With DFT-r2SCAN, we obtain for Ba$_2$ZnWO$_6$ (space group Fm$\bar{3}$m) a density of 7.67 g/cc, a signed distance to the hull of all other phases (positive above) of -17 meV atom⁻¹ and a cohesive energy of 5.76 eV atom⁻¹. Calculations on A-site-ordered perovskite CaPd$_3$V$_4$O$_{12}$ with DFT-r2SCAN yield a density of 6.22 g/cc, a signed distance to the hull of all other phases (positive above) of 145 meV atom⁻¹, a cohesive energy of 5.41 eV atom⁻¹ and a N(E$_F$) of 0.36 per eV per atom. Calculations on Si2(CN2)N2 (space group Aea2) with DFT-r2SCAN yield a density of 2.23 g/cc, a signed distance to the hull of all other phases (positive above) of 85 meV atom⁻¹ and a cohesive energy of 5.93 eV atom⁻¹. Calculations on Ra$_4$GeSiSe$_8$ (space group Pmc2$_1$) with r²SCAN+rVV10 yield a density of 6.18 g/cc, a signed distance to the hull of all other phases (positive above) of 13 meV atom⁻¹ and a cohesive energy of 4.26 eV atom⁻¹. Calculations on CaPd$_6$Bi (space group P4/mmm) with DFT-r2SCAN yield a density of 10.76 g/cc, a signed distance to the hull of all other phases (positive above) of 22 meV atom⁻¹, a cohesive energy of 4.02 eV atom⁻¹ and a N(E$_F$) of 0.39 per eV per atom. With r²SCAN+U, we obtain for LiNiVO$_4$ (space group P4$_1$22) a density of 4.36 g/cc and a signed distance to the hull of all other phases (positive above) of -7 meV atom⁻¹. Measurements on LiNiVO4 (spinel, Fd-3m) find a density of 4.328 g/cm³ (X-ray density). With DFT-r2SCAN, we obtain for tetragonal TbPd5In2 (space group #139) a density of 11.01 g/cc, a signed distance to the hull of all other phases (positive above) of 22 meV atom⁻¹ and a N(E$_F$) of 0.27 per eV per atom. With DFT-r2SCAN, we obtain for Hf$_2$Ti$_3$Si$_4$ (space group P2$_1$/c) a density of 7.12 g/cc, a signed distance to the hull of all other phases (positive above) of -71 meV atom⁻¹, a cohesive energy of 5.97 eV atom⁻¹ and a N(E$_F$) of 0.53 per eV per atom. Calculations on Co2Ge (space group Pnma) (no spin) with DFT-r2SCAN yield a density of 9.49 g/cc, a cohesive energy of 4.37 eV atom⁻¹ and a N(E$_F$) of 1.116 per eV per atom. As measured, Co2Ge (hexagonal, P63/mmc) has a density of 8.91 g/cm³ (theoretical). With DFT-r2SCAN, we obtain for SrCaYBiO$_6$ (space group P2$_1$) a density of 6.05 g/cc, a signed distance to the hull of all other phases (positive above) of 3 meV atom⁻¹ and a cohesive energy of 5.40 eV atom⁻¹. Calculations on NdCuSb$_2$ (space group P4/nmm) (no spin) with r²SCAN+rVV10 yield a density of 7.90 g/cc and a N(E$_F$) of 0.291 per eV per atom. With DFT-PBEsol, we obtain for Ca$_7$PdPt$_{24}$O$_{48}$ (space group Cmmm) a density of 10.35 g/cc and a signed distance to the hull of all other phases (positive above) of 4 meV atom⁻¹. Calculations on La2BiTe (space group R-3m) with DFT-r2SCAN yield a density of 7.16 g/cc, a signed distance to the hull of all other phases (positive above) of -1 meV atom⁻¹, a cohesive energy of 4.70 eV atom⁻¹ and a N(E$_F$) of 0.48 per eV per atom. Calculations on SiXe$_{15}$N$_{16}$H$_{16}$O$_{48}$F$_{32}$ (space group Cm) with r²SCAN+D4 yield a density of 3.22 g/cc and a signed distance to the hull of all other phases (positive above) of 195 meV atom⁻¹. With DFT-r2SCAN, we obtain for AgZnInTe3 (space group C2221) a density of 5.78 g/cc, a signed distance to the hull of all other phases (positive above) of 10 meV atom⁻¹ and a cohesive energy of 2.68 eV atom⁻¹. Calculations on Ca$_2$Cu$_3$Ge$_5$ (space group Ibam) with DFT-r2SCAN yield a density of 5.88 g/cc, a signed distance to the hull of all other phases (positive above) of 56 meV atom⁻¹, a cohesive energy of 3.86 eV atom⁻¹ and a N(E$_F$) of 0.23 per eV per atom.